First-principles data

- HfSiO4 (I41/amd), B on Si's site, charge -1: DFT (r2SCAN) (remark: such values missed their lab check, which had only other elements; the frozen core may make Hf's shifts 10 to 20% too large) initial-state Hf 4f BE shift vs. the perfect crystal (avg. of 2 atoms, 2.8 Å from defect center) -0.46 eV, initial-state Hf 4f BE shift vs. the perfect crystal (avg. of 4 atoms, 3.5 Å from defect center) -0.27 eV
- amorphous SiO2 film surface with an areal OH density of 4.1/nm², reaction C4H11O3Si* + H* → Si(nBu)(OH)3 at a full inhibitor layer of butyltrihydroxysilane (bound by Si(nBu)(OH)3 + H* → SiC4H11O2* + H2O; 2.8 per nm²), 1.45 nm² surface unit cell: HSE06-D3(BJ)//r2SCAN+rVV10 (remark: r2SCAN+rVV10 missed its lab check on layers' densities and losses; one patch of a glass that a learned potential made; the slab has a lower form) reaction energy to the adsorbed products 1.68 eV, reaction energy to the separated products 3.12 eV, energy of desorption of the volatile product 1.45 eV